Calculated properties

Within r2SCAN meta-GGA, cubic HgPbCs2F6 [Fm-3m] is found to have a D_calc of 5.56 g/cm3, a decomposition energy ΔE_d (compound minus competing phases) of 159 meV/atom and a cohesive energy (E_coh) of 3.29 eV per atom.

Sr2MgGe2O7 [P-421m] was studied in r2SCAN meta-GGA, where its D_calc equals 4.26 g/cm3, its decomposition energy ΔE_d (compound minus competing phases) equals -10 meV/atom and its cohesive energy (E_coh) equals 5.33 eV per atom.

Within r2SCAN meta-GGA, ReMnAl4 [P4/mmm] is found to have a theoretical electronic band gap of 0.00 eV.

Gd4GeO4 [I4/m] was studied in r2SCAN meta-GGA, where its D_calc equals 7.69 g/cm3, its decomposition energy ΔE_d (compound minus competing phases) equals 21 meV/atom and its cohesive energy (E_coh) equals 6.46 eV per atom.

Within r²SCAN+rVV10, Zn4TlAs3 [Amm2] is found to have a theoretical electronic band gap of 0.13 eV.

Within r2SCAN meta-GGA, monoclinic BeRu2Y2B3 [Pc] is found to have a net spin moment of 0.00 Bohr magnetons per atom.

trigonal MgBa3Si2O8 [P-3m1] was studied in HSE06 hybrid DFT, where its V/N equals 14.2 Å3/atom.

Within r2SCAN meta-GGA, tetragonal Ir2KGe2 [P4/mmm] is found to have a net spin moment of 0.00 Bohr magnetons per atom.

AgPO3 [R32] was studied in GGA-PBE, where its D_calc equals 1.47 g/cm3, its decomposition energy ΔE_d (compound minus competing phases) equals 38 meV/atom and its cohesive energy (E_coh) equals 4.57 eV per atom.

Within r2SCAN meta-GGA, NaCl-type ScSb (ISPIN = 1) is found to have a bulk modulus K of 71 GPa. As measured, ScSb (Fm-3m) has a bulk modulus of 58 GPa.

hexagonal SnInCl3 [P63mc] was studied in r2SCAN meta-GGA, where its E_f equals -1.02 eV per atom.

tetragonal CuLaO2 [P4/nmm] was studied in r2SCAN meta-GGA, where its D_calc equals 6.93 g/cm3, its decomposition energy ΔE_d (compound minus competing phases) equals 353 meV/atom and its cohesive energy (E_coh) equals 5.54 eV per atom.